{"formula": "tetragonal TiNbSr₂O₆", "sg": "P4/mmm", "case": "neutral vacancy on the O sublattice (next to 2 Nb), supercell size: 30 atoms", "xc": "DFT (PBEsol)", "mean radial displacement of the defect's first coordination shell (positive outward) [angstrom]": -0.086, "greatest distance moved by any host atom [angstrom]": 0.145}
{"formula": "LuAuSn", "case": "(110) film, about 7 Å thick, with Hg for the outermost Au", "xc": "DFT (PBE)", "calculated VBM–CBM gap [eV]": 0.00}
{"formula": "monoclinic Zr₃Ge₃N₈", "sg": "C2", "xc": "PET-OMat-S+D3(BJ) (machine-learned potential)", "cell volume per atom [Å^3/atom]": 12.7}
{"formula": "monoclinic ordered SnS₀.₅Se₁.₅", "sg": "Pm", "case": "neutral Se interstitial, supercell size: 24 atoms", "xc": "HSE06@PBE", "calculated maximum gap around the Fermi energy [eV]": 0.968, "calculated HOMO-LUMO energy gap ΔEHL [eV]": 0.968}